DFT results

We ran HSE06 on r2SCAN+rVV10 geometries on beryllium- and hafnium-codoped wurtzite AlN, with 12.5% and 12.5% of cation sites occupied, respectively (0 GPa, one Al$_{36}$Be$_{6}$Hf$_{6}$N$_{48}$ quasirandom supercell, lowest of the unconstrained ferroelectric switching paths found, 48 formula units) and found that its theoretical band gap (at the transition state) is 3.52 eV.
When La,H-codoped polar orthorhombic Hf$_{0.5}$Zr$_{0.5}$O$_{2}$ (Pca2₁) with La on 3.12% of cation sites and H on 1.56% of anion sites (0 GPa, one Zr$_{16}$Hf$_{15}$LaO$_{63}$H quasirandom supercell, spatially uniform +P to −P switching, cross-plane oxygen motion through Pbcm) is calculated with HSE06 on r2SCAN+rVV10 geometries, the theoretical band gap (at the transition state) is 5.53 eV.
We ran HSE06 on r2SCAN+rVV10 geometries on a (001) SrTiO$_{3}$/SrHfO$_{3}$ perovskite SL (cation planes per layer: 1/3, stress: zero, SG Pc) (remark: not checked against measurements) and found that its theoretical band gap is 4.46 eV.
When the polar Pca2₁ phase of Hf$_{0.5}$Zr$_{0.5}$O$_{2}$ with 3.12 cat.% Ca and 3.12 cat.% W (0 GPa, one Hf$_{15}$Zr$_{15}$CaWO$_{64}$ quasirandom supercell, lowest of the unconstrained ferroelectric switching paths found, 32 formula units) is calculated with HSE06 on r2SCAN+rVV10 geometries, the theoretical band gap (at the transition state) is 4.31 eV.
When vacancy-compensated Er-doped ZrO$_{2}$ in the antipolar Pbca structure, 6.25% Er on cation sites, 1.56% V_O on O sites (film constrained in plane to the (111) net of the polar phase, biaxially strained by -2%, own lowest-energy orientation, alloy modeled by one Zr$_{30}$Er$_{2}$O$_{63}$ SQS) is calculated with HSE06 on r2SCAN+rVV10 geometries (remark: not checked against measurements; 4f levels left out), the theoretical band gap (counting any defect levels) is 4.78 eV.
When bilayer GaTe (GaSe type), antiparallel, AbbA BaaB (stacking order: bottom → top, anions: uppercase) is calculated with HSE06 on r2SCAN+rVV10 geometries (remark: not checked against measurements), the theoretical band gap is 1.58 eV.
We ran DFT-PBEsol on m-Hf$_{0.5}$Zr$_{0.5}$O$_{2}$ (space group P21/c) with substitutional Al at 3.12% of cation sites and H at 1.56% of anion sites (fully relaxed, single Zr$_{16}$Hf$_{15}$AlO$_{63}$H SQS) (remark: not checked against measurements) and found that its theoretical band gap (counting any defect levels) is 3.68 eV.
When the polar Pca2₁ phase of ZrO$_{2}$ with 3.12 cat.% Zn and 3.12 cat.% Mo (0 GPa, one Zr$_{30}$ZnMoO$_{64}$ quasirandom supercell, spatially uniform +P to −P switching, cross-plane oxygen motion through Pbcm) is calculated with HSE06 on r2SCAN+rVV10 geometries, the theoretical band gap (at the transition state) is 3.09 eV.
When (Ca, Hf) co-doped layered hexagonal Al$_{0.67}$Sc$_{0.33}$N with 8.33% Ca and 8.33% Hf on the cation sites, layers held flat (fully relaxed, single Al$_{24}$Sc$_{16}$Hf$_{4}$Ca$_{4}$N$_{48}$ SQS) is calculated with DFT-PBEsol (remark: the same calculation in HSE06 missed its lab check), the theoretical band gap (counting any defect levels) is 1.06 eV.
When (Sc, V)-codoped t-HfO$_{2}$ (P42/nmc) with dopants on 6.25% and 6.25% of cation sites, respectively (fully relaxed, single Hf$_{28}$Sc$_{2}$V$_{2}$O$_{64}$ SQS) is calculated with DFT-HSE06 (remark: not checked against measurements; the tetragonal cell is distorted, and is tetragonal only on average), the theoretical band gap (counting any defect levels) is 4.13 eV.
We ran DFT-r2SCAN on Hf$_{0.5}$Zr$_{0.5}$O$_{2}$ (polar orthorhombic Pca2₁) doped with Y on 12.5% of the cation sublattice and charge-balanced by vacancies on 3.12% of O sites (film constrained in plane to the (001) net of the polar phase, biaxially strained by 0%, own lowest-energy orientation, alloy modeled by one Hf$_{14}$Zr$_{14}$Y$_{4}$O$_{62}$ SQS) (remark: not checked against measurements) and found that its theoretical band gap (counting any defect levels) is 4.23 eV.
We ran HSE06 on r2SCAN+rVV10 geometries on HfO$_{2}$ in the orthorhombic Pbcn structure with 3.12% Al and 3.12% V substitution on the cation sublattice (fully relaxed, single Hf$_{30}$AlVO$_{64}$ SQS) (remark: not checked against measurements) and found that its theoretical band gap (counting any defect levels) is 3.49 eV.